Computed values

Within r2SCAN+rVV10 on rescaled r2SCAN geometries, migration of the oxygen interstitial in CuAl₂ (I4/mcm) (remark: not checked against measurements) is found to have a classical migration barrier in the [001] direction (no zero-point correction) of 1.40 eV and an activation energy for migration parallel to [001] including r2SCAN zero-point energy of 1.38 eV.
Within DFT (r2SCAN), migration of the oxygen interstitial in Pd₂Si (P6̄2m) (remark: not checked against measurements; reaching this path from the most stable site may cost more) is found to have a classical migration barrier in the [001] direction (no zero-point correction) of 1.04 eV and a ZPE-corrected diffusion barrier along [001] of 1.04 eV.